Task: estimate the ωB97M-V//ωB97X-D3(BJ) result for the gas-phase dissociation TiCl3(NCO)⁺ → TiCl3 + NCO⁺ (remark: not checked against measurements).
Answer: 0 K dissociation energy 4.49 eV

Q: What does ωB97M-V//ωB97X-D3(BJ) give for the gas-phase dissociation ReMe4⁺ → ReMe3 + CH3⁺ (remark: not checked against measurements)?
A: The 0 K dissociation energy is 6.23 eV.

Q: What does ωB97M-V//ωB97X-D3(BJ) give for the gas-phase dissociation SiClBrI2⁺ (rearranged) → SiClBrI + I⁺ (remark: not checked against measurements)?
A: The 0 K dissociation energy is 3.85 eV.

Q: What does ωB97M-V//ωB97X-D3(BJ) give for the gas-phase dissociation Sn(iPr)(NMe2)⁺ → Sn(iPr) + NMe2⁺ (remark: not checked against measurements; a ground state's spin is unsure; the ion is taken intact, though it has a lower isomer)?
A: The 0 K dissociation energy is 4.27 eV.

Task: estimate the ωB97M-V//ωB97X-D3(BJ) result for the gas-phase dissociation CH2NMe2⁺ → CH3N(CH)CH3 + H⁺ (parent molecule: dimethylaminomethyl radical) (remark: not checked against measurements).
Answer: 0 K dissociation energy 10.91 eV

Q: What does ωB97M-V//ωB97X-D3(BJ) give for removal of one neutral chlorine atom from gaseous TaCl(NH2)⁻ to leave Ta(NH2)⁻ (remark: not checked against measurements; a ground state's spin is unsure)?
A: The 0 K dissociation energy is 5.73 eV.

Task: estimate the ωB97M-V//ωB97X-D3(BJ) result for the gas-phase dissociation RuHCl2⁺ → RuHCl + Cl⁺ (remark: not checked against measurements; a ground state's spin is unsure).
Answer: 0 K dissociation energy 7.03 eV

Task: estimate the ωB97M-V//ωB97X-D3(BJ) result for the gas-phase dissociation Si(CF3)Cl2⁻ → SiCl2⁻ + CF3 (remark: not checked against measurements).
Answer: 0 K dissociation energy 3.70 eV

Task: estimate the ωB97M-V//ωB97X-D3(BJ) result for the dissociation of Ir(CO)4⁺ into Ir(CO)3⁺ and CO in the gas phase (remark: not checked against measurements; far from the other functionals).
Answer: 0 K dissociation energy 2.17 eV

Q: What does ωB97M-V//ωB97X-D3(BJ) give for the fragmentation pathway [RuClBr3]⁺ → RuBr3 + [Cl]⁺ (gas phase) (remark: not checked against measurements)?
A: The 0 K dissociation energy is 6.07 eV.

Task: estimate the ωB97M-V//ωB97X-D3(BJ) result for the gas-phase dissociation GaCl(OiPr)⁺ → GaCl⁺ + OiPr (remark: not checked against measurements; the ion is at best metastable).
Answer: 0 K dissociation energy 3.94 eV

Task: estimate the ωB97M-V//ωB97X-D3(BJ) result for TiCl3(NH3)⁺ → NH3⁺ + TiCl3 (gas phase) (remark: not checked against measurements; unsure, as CCSD(T) disagrees).
Answer: 0 K dissociation energy 3.79 eV

Task: estimate the ωB97M-V//ωB97X-D3(BJ) result for the gas-phase dissociation HfCpBr2⁺ → HfBr2⁺ + Cp (remark: not checked against measurements).
Answer: 0 K dissociation energy 5.48 eV

Task: estimate the ωB97M-V//ωB97X-D3(BJ) result for the gas-phase dissociation SnF4(C2H4)⁺ (in loosely held pieces) → SnF3(C2H4) + F⁺ (remark: not checked against measurements).
Answer: 0 K dissociation energy 11.83 eV

Task: estimate the ωB97M-V//ωB97X-D3(BJ) result for the gas-phase dissociation ZnEtBr⁺ → ZnBr + C2H5⁺ (remark: not checked against measurements).
Answer: 0 K dissociation energy 1.51 eV

Q: What does ωB97M-V//ωB97X-D3(BJ) give for the gas-phase dissociation AlMe2(NEtMe)⁺ → AlMe(NEtMe) + CH3⁺ (remark: not checked against measurements)?
A: The 0 K dissociation energy is 5.85 eV.